DFT results

formula, space group, theory, result
RbIn2NpCl6, R3, r2SCAN+rVV10, distance to the next valence band of its spin 0.12 eV; distance to the valence top of the other spin 1.26 eV
CeTeCl, P4/nmm, r2SCAN+rVV10, distance to the next valence band of its spin 0.08 eV
ordered Na1.5Li1.5VF6, R-3c, r2SCAN+U, distance to the next valence band of its spin 0.00 eV
KTlCuBr6, P1, r2SCAN+rVV10, distance to the next valence band of its spin 0.12 eV
manganese fluorotitanate, R-3, r2SCAN+U, distance to the next valence band of its spin 0.06 eV
Cs4NpS4, I-42m, r2SCAN+rVV10, distance to the next valence band of its spin 0.00 eV
CsNi(CN)2Br, I4/mmm, r2SCAN, distance to the next valence band of its spin 0.19 eV
CaSnIrO6, P-31c, r2SCAN, distance to the next valence band of its spin 0.00 eV